Calculated properties

MgCuO2 [I4_1/amd, tetragonal]
functional: r2SCAN+U
mean Bader charge (Cu): 1.14 e
mean Bader charge (Mg): 1.75 e
mean Bader charge (O): -1.44 e

Ag5SiO4 [Pnnm]
functional: r2SCAN shifted to the HSE06 gap
refractive index at long wavelengths: 2.48
electronic permittivity: 6.16
refractive index at 589 nm: 3.04
birefringence at long wavelengths: 0.082
birefringence at 589 nm: 0.585
onset of direct absorption at 1 per μm: 2.07 eV